Formula; Space group; Method; Remark; Result
Mg3La3CuAu2Zn3; Imm2; DFT (r2SCAN); -; mean distance from Au to its 8 nearest neighbours 3.070 Å
YPdAs; F-43m; DFT (PBEsol); -; bulk modulus 106 GPa
Ba2GaTaO6; Fm-3m; DFT-LDA; -; energy of formation -3.11 eV per atom
SbAsP6; R3; DFT (PBEsol); doubtful; static permittivity 30.3